DFT results

formula & symmetry & case & theory & reaction energy for hydrolysis to PH$_{3}$ [eV per H₂O] \\
\hline
Be8Cd8Sn16BiP31 & P1 & anion: P & r2SCANh & -2.30 \\